First-principles data

Q: What does GGA-PBE give for YTaO4 (C2/m) (uniaxially strained by -3% along [100], zero transverse strain)?
A: The avg. NN distance rNN is 1.970 Å, the shortest Ta nearest-neighbour distance is 1.843 Å and the maximum distance from Ta to its first-shell neighbors is 2.245 Å.